Computed values

ωB97M-V//ωB97X-D3(BJ) predicts that dissociative electron attachment to gas-phase SiOCl(OH) producing SiOCl⁻ and OH (remark: not checked against measurements) has a thermochemical threshold energy at 0 K of 2.02 eV.
scalar-relativistic Hartree-Fock gives an isolated pair of neutral Ar and Fe atoms (lowest electronic state found, relative to the separate atoms) (remark: not checked against measurements) an interaction energy (1.1 Å apart) of 52.36 eV, an interaction energy (1.2 Å apart) of 37.10 eV, an interaction energy (1.3 Å apart) of 26.12 eV, an interaction energy (1.4 Å apart) of 18.42 eV, an interaction energy (1.5 Å apart) of 13.11 eV and an interaction energy (1.6 Å apart) of 9.451 eV.
harmonic transition-state theory on r2SCAN+rVV10//rev-vdW-DF2 predicts that the reaction Ir(EtCp)(cod)* → Ir(EtCp)* + cod* on Ir(111) precovered with 7.4 O per nm² (1.61 nm² cell, cod: 1,5-cyclooctadiene) (remark: the same calculation in rev-vdW-DF2 missed its lab check on clean surfaces' barriers; includes a transfer of charge that depends on the cell, and is probably overstated; DFT didn't follow the whole path; may be too fast, as any rise to the separated fragments isn't counted) has a log10 of the forward rate constant in s⁻¹ (200 °C) of -6.1, a log10 of the forward rate constant in s⁻¹ (300 °C) of -2.6 and a log10 of the forward rate constant in s⁻¹ (400 °C) of -0.2.
r2SCAN on r2SCAN+rVV10 geometries gives an antipolar o-Hf0.5Zr0.5O2 (010) film (Pbca, freestanding, 6 cation layers thick) (Miller indices referred to a 10.0 × 5.2 × 5.1 Å cell, alternating Hf and Zr planes, 5 H2O adsorbed per 51 Å² cell on each surface) (remark: not checked against measurements) an energy relative to the bulk monoclinic (P21/c) phase and free H2O at 0 K of -34.9 meV per cation and an energy of the crystal that it was cut from relative to the bulk monoclinic (P21/c) phase of 40.9 meV per cation.
ωB97M-V//ωB97X-D3(BJ) gives gaseous CuCl(PMe3) (name: chloro(trimethylphosphine)copper) (remark: not checked against measurements; the double hybrid and the other functionals disagree) a vertical ionization energy of 8.81 eV and an adiabatic ionization energy of 8.51 eV.
r2SCAN+rVV10 predicts that MoCl5 adsorbed on a full inhibitor layer of hexanethiol (bound by HexSH → C6H13* + S* + ½ H2; 2.6 per nm²), less one molecule per cell, on pristine Mo(110) (in-plane cell area 1.54 nm²) has a shortest distance from the molecule's Cl to the surface's Mo of 2.47 Å, a shortest distance from the molecule's Mo to the surface's Mo of 2.53 Å, a height of the precursor's Mo above the undisturbed layer's top heavy atom of -4.1 Å and a net Bader charge of the adsorbed molecule of -1.95 e.
ωB97M-V//ωB97X-D3(BJ) gives the gas-phase dissociative electron attachment e⁻ + InMe2(NHtBu) → InMe2⁻ + NHtBu (remark: not checked against measurements) a thermochemical threshold energy at 0 K of 1.80 eV.
r2SCAN ΔSCF on r2SCAN+rVV10 geometries gives an O atom (bonded to O and Si of the surface) of adsorbed atomic O on dehydrated amorphous SiO2 with strained, exposed Si sites and 1.4 free OH/nm² (adsorption density 0.69 nm⁻²) (remark: its lab check passed, but had no case like this; one small patch, and a learned potential made the glass; the surface is metastable, as it has a lower form; a bond of the surface opens) an initial-state part of the O 1s shift (relative to the substrate's own line) of 1.56 eV.